- Ru3Al2Si3 (P-1), B on Si's site, site 2i at 0.27 0.03 0.52, in the growth that favours it most: r2SCAN with HSE06 band edges formation energy E_f of the defect with charge 0 for a Fermi level at the top of the valence band 0.63 eV, formation energy E_f of the defect with charge -1 for a Fermi level at the top of the valence band 0.64 eV
- rhombohedral antimony(III) iodide, Te substituting for Sb, host decomposition products as atomic reservoirs: r2SCAN+rVV10 with HSE06 band edges formation energy E_f of the defect with charge +1 for a Fermi level at the top of the valence band 0.66 eV, formation energy E_f of the defect with charge 0 for a Fermi level at the top of the valence band 1.86 eV, formation energy E_f of the defect with charge -1 for a Fermi level at the top of the valence band 3.20 eV
- AuPd2Ca5 (I4/mcm), (001) face, outermost layer Au, subsurface 2 Ca and, on the other side, outermost layer 2 Ca, subsurface CaPd2: r²SCAN mean surface excess energy per unit area 0.59 J/m2, isotropic part of the mean tensile surface stress -0.7 N/m
- BiMg2O2(PO4) (Cmcm), (010) surface, ending in half a plane of O over BiMg2: r²SCAN O surface-atom displacement along the outward normal, referenced to the slab center 0.33 Å
- SrSiN2 (P21/c), (010) face, outermost layer Sr, subsurface N, from the bulk band edges: HSE06 valence band maximum below the vacuum level 4.3 eV
- Cd2OSe (I-42d), Se-on-Cd antisite, under the most favorable growth conditions for the defect: r2SCAN with HSE06 band edges (remark: further charges may be stable) formation energy E_f of the defect with charge +2 for a Fermi level at the top of the valence band 0.73 eV, formation energy E_f of the defect with charge +1 for a Fermi level at the top of the valence band 1.18 eV
- In6PtGe2O9 (Fm-3m), Sn substituting for In, under the most favorable growth conditions for the defect: r2SCAN with HSE06 band edges (remark: further charges may be stable) formation energy E_f of the defect with charge +1 for a Fermi level at the top of the valence band -1.38 eV
- SrBa2TeO6 (R-3), K substituting for Ba: r2SCAN with HSE06 band edges (remark: further charges may be stable) number of unpaired spins in charge state 0 1, number of unpaired spins in charge state -1 0.00